Computed values

TiO2 in P6_3/mmc, hexagonal; DFT-HSE06; calculated energy band gap 4.9 eV; vs experiment: TiO2 (phase not stated): band gap = 3.2 eV (bulk)
Ba2FeZnN in P4/mmm, tetragonal; rev-vdW-DF2 (remark: not the ground state; doubtful); density of states within about 0.2 eV of the Fermi energy 0.788 states/eV per atom